At the PET-OMat-S (machine-learned potential) level, ordered Ga0.5Al0.5As0.5Sb0.5 (R3m) shows a B0 of 55 GPa.
At the PET-MAD-S 1.6 (machine-learned potential) level, ZnNaP (P6_3mc) shows a B0 of 41 GPa.
At the DFT (PBE) level, ordered Mg0.2Zn0.8S (R3m) shows a B0 of 66 GPa.
According to DFT (PBE), diamond cubic Si (Fd-3m) has a B0 of 89 GPa. Measurements on Si (Fd-3m) find a bulk modulus of 98 GPa (cubic diamond, 298 K).
At the SevenNet-l3i5 (machine-learned potential) level, face-centered cubic Au shows a B0 of 139 GPa. In the lab, it shows a bulk modulus of 172 GPa (298 K, adiabatic, polycrystalline average).
According to DFT (PBE), CuPt-ordered In0.5Ga0.5Sb (R3m) has a B0 of 40 GPa.
At the DFT (PBE) level, rock-salt LaS (Fm-3m) shows a B0 of 81 GPa. Experimentally, LaS (Fm-3m) has a bulk modulus of 89 GPa.
At the PET-OMat-S (machine-learned potential) level, In3B2As5 (R3m) shows a B0 of 61 GPa.